reaction Ru(CH2CHCHCH2)(PhEt)* → Ru(CH2CHCCH2)(PhEt)* + H* on Ru(10-15) precovered with 5.9 NH per nm², 1.69 nm² cell, PhEt: ethylbenzene
functional: rev-vdW-DF2
remark: this method missed its lab check on clean surfaces' barriers; the layer rearranges into a higher form than its reference, and a lower one may exist; the search may have missed a lower arrangement of the layer; it binds differently on the clean surface
transition-state energy relative to that on the clean surface, both referenced to the gas phase: 2.66 eV

reaction AlH3(N(CH3)3)* → AlH3* + N(CH3)3* on Ir(111) precovered with 2.5 Me-amd per nm², 1.61 nm² cell, Me-amd: N,N'-dimethylacetamidinate
functional: rev-vdW-DF2
remark: this method missed its lab check on clean surfaces' barriers; the barrier may be too high, as the path starts above the reactants' lowest state; the clean surface's cell may differ in width; the clean surface's value is doubtful
transition-state energy relative to that on the clean surface, both referenced to the gas phase: 0.72 eV